[DFT-r2SCAN] W5N6 (space group P6_3/mcm), Va_N[0] defect, under nitrogen-rich conditions: E_form = 1.67 eV
[r2SCAN+rVV10] Ag2GeSeS2 (space group Imm2), Va_Ag[0] defect, under silver-rich conditions: E_form = 0.33 eV
[DFT-r2SCAN] LaPd2Ga (space group Pnma), Va_Ga[0] defect, under gallium-rich conditions: E_form = 2.02 eV
[DFT-r2SCAN] Na4SnSe4 (space group P-42_1c), Va_Se[0] defect, under selenium-rich conditions: E_form = 1.92 eV
[DFT-r2SCAN] BaSr2(PO4)2 (space group R-3m), neutral Ba vacancy, Ba-rich: E_form = 11.35 eV
[DFT-r2SCAN] Ba5Ga6O14 (space group Cmc2_1), Va_O[0] defect, under oxygen-rich conditions: E_form = 4.25 eV
[DFT-r2SCAN] Ca2Pt2Zn (space group Immm), Va_Pt[0] defect, under platinum-rich conditions: E_form = 2.50 eV
[DFT-r2SCAN] CuMg30AlO32 (space group P4/mmm), Va_O[0] defect, under oxygen-rich conditions: E_form = 5.82 eV
[DFT-r2SCAN] monoclinic In2Ge2O7, Va_O[0] defect, under oxygen-rich conditions: E_form = 3.11 eV
[DFT-r2SCAN] Ag4Al7 (space group C2/m), Va_Al[0] defect, under aluminum-rich conditions: E_form = 0.57 eV
[r2SCAN+rVV10] In3AsSe6 (space group P-1), neutral In vacancy, In-rich: E_form = 2.54 eV
[DFT-r2SCAN] Hf4NbN4 (space group I4/m), Va_N[0] defect, under nitrogen-rich conditions: E_form = 3.82 eV
[DFT-r2SCAN] Ag2MgSiS4 (space group I-42m), Va_S[0] defect, under sulfur-rich conditions: E_form = 2.64 eV
[DFT-r2SCAN] rhombohedral Bi (space group R-3m), Va_Bi[0] defect, under bismuth-rich conditions: E_form = 1.48 eV [measured: Bi (rhombohedral, R-3m): vacancy formation energy = 0.35 eV]
[DFT-r2SCAN] Na2MgGeO4 (space group Pc), Va_O[0] defect, under oxygen-rich conditions: E_form = 4.64 eV
[DFT-r2SCAN] NaHgAsO4 (space group Cmcm), Va_O[0] defect, under oxygen-rich conditions: E_form = 2.24 eV